DFT results

Task: estimate the LDA result for triclinic ordered Ga₀.₃₇₅Al₀.₆₂₅N (space group P1) (P1 order with 50% unlike pairs) (remark: doubtful: it includes the strain energy of another functional's geometry).
Answer: relative energy taking the Pm atomic ordering with 50% unlike-species pairs as zero -3.332 meV per atom